DFT results

[r2SCAN+U+rVV10] BrClI2Ti2 [Pmn2_1, orthorhombic]: effective mass of electrons = 10.00 m0
[DFT (r2SCAN)] FNa3Po [Pm-3m, cubic]: effective mass of electrons = 0.21 m0
[r2SCAN+U] gamma-MnO(OH) [P21/c]: effective mass of electrons = 2.40 m0
[DFT (r2SCAN)] CaMgO7Si2Sr [P2_1, monoclinic]: effective mass of electrons = 0.48 m0
[r2SCAN+rVV10] Rb2CuAlP2 [Ibam]: effective mass of electrons = 0.35 m0
[r2SCAN+rVV10] nitronium nitrate (N2O5) [P63/mmc]: effective mass of electrons = 7.70 m0
[r2SCAN+U] NiSb2O6 [P321]: effective mass of electrons = 0.24 m0
[DFT (r2SCAN)] Ca2BN2H [Pnma]: effective mass of electrons = 1.30 m0